First-principles data

When GaAl3P2Sb2 in Amm2 (-3% uniaxial strain along [001], other dimensions held) is calculated with r2SCAN+D3(BJ), the theoretical minimum direct band gap is 0.820 eV.

We ran DFT-PBEsol on Zn4CdS4Te in I4/m and found that its average DOS within approximately ±0.2 eV of the Fermi level is 0.198 states/eV per atom.

We ran vdW-DF3-opt2 on In₂NP in P3m1 (P3m1 ordering, 50% unlike pairs) (remark: doubtful: it includes the strain energy of another functional's geometry) and found that its total energy minus that of the P3m1 configuration in which 25% of pairs are unlike is 16.09 meV per atom.

We ran HSE06@PBE on a 2D form of Ge₃S₄SeTe (remark: doubtful) and found that its conduction band minimum below the vacuum level is 5.35 eV.

We ran TASK on AlInSe₂Te in Cm and found that its m_e* is 0.24 m0.

When C₅Nb₃W₂ in R3̄m is calculated with PET-OMAD-S (machine-learned potential), the heat of formation is -0.30 eV atom⁻¹.

We ran DFT-PBEsol on Cl₆Cs₂HgPb in P4/mmm (P4/mmm ordering, 67% unlike pairs) and found that its total energy with respect to the Fm3̄m-ordered phase is 6.397 meV per atom.

When AgCu in Pmma is calculated with MACE-MPA-0 (machine-learned potential), the heat of formation is 0.10 eV atom⁻¹.

We ran SG4 on ScICl in P1 (-0.75% biaxial strain in the (001) plane) and found that its theoretical energy band gap is 0.00 eV.

When BP₆Sb₅ in C2/m (at the lattice parameters of In₅BP₆) is calculated with AM05, the average DOS within approximately ±0.4 eV of the Fermi level is 0.395 states/eV per atom.

When Al₂CaS₂Se₂ in P4̄ is calculated with DFT-r2SCAN, the volume per atom is 25.0 Å3/atom.

We ran r2SCAN+rVV10 on Nb3PtO8 in Cm and found that its heat of formation is -2.30 eV atom⁻¹.

When C₈H₆N₂O₂Te₄ in P1̄ (-1% (010) biaxial strain) is calculated with rVV10, the average DOS within approximately ±0.4 eV of the Fermi level is 0.101 states/eV per atom, the total energy per atom referenced to zero strain is 0.387 meV per atom and the mean in-plane stress σ_∥ (positive = tensile) is -0.420 GPa.

When 1T-titanium diselenide in P3̄m1 is calculated with LDA+SOC, the average DOS within approximately ±0.2 eV of the Fermi level is 0.345 states/eV per atom and the Fermi velocity averaged over the Fermi surface is 3.534 10⁵ m/s.

When MoN₃TaW in R3 (uniaxial ε_[0001] = +1.5%, ε_⊥ = 0) is calculated with DFT-r2SCAN, the theoretical energy band gap is 0.00 eV.

We ran DFT (LDA) on Ag₅BaMgP₂ in P4/mmm (remark: doubtful: it includes the strain energy of another functional's geometry) and found that its heat of formation is -0.35 eV atom⁻¹.

We ran DFT-HSE06 on HgLaSSb in R3̄m (-3.6% (0001) biaxial strain) and found that its theoretical energy band gap is 0.43 eV.

When ordered Sn₀.₂Ge₀.₈Se in Immm (-2% uniaxial strain parallel to [001]) is calculated with SOGGA11, the volume per atom is 21.6 Å3/atom.

When Ag₄Cu₅Ti in P3m1 is calculated with DFT-PBEsol, the calculated density is 9.343 g/cm³, the average nearest-neighbour interatomic distance is 2.626 angstrom, the lattice parameter along the a axis is 2.732 angstrom, the length of lattice vector c is 21.92 angstrom and the average Ti-site bond length (12 nearest neighbors) is 2.760 angstrom.

When N₂RbV in Fd3̄m is calculated with DFT-r2SCAN, the B_0 is 114 GPa.

We ran PET-OMat-S (machine-learned potential) on GeIr₄La₂Si₃ in P4̄m2 and found that its minimum optical phonon frequency ω_min at the Γ point (imaginary modes negative) is 69.02 cm-1.

When AgFeSe₄Sn in Imma (+2% (001) biaxial strain, out-of-plane dimension fixed) is calculated with DFT-r2SCAN, the average DOS within approximately ±0.4 eV of the Fermi level is 0.273 states/eV per atom, the degree of spin polarisation around E_F is -31.59 % and the largest atomic spin magnetic moment is 1.257 Bohr magnetons.

When AgLiPb₂S₃ in Cm (at the lattice parameters of NaLiPb₂S₃) is calculated with PET-MAD-S 1.6 (machine-learned potential), the B_0 is 22 GPa.

We ran DFT-PBEsol on AgCo₂Zr₂ in Immm and found that its theoretical energy band gap is 0.00 eV.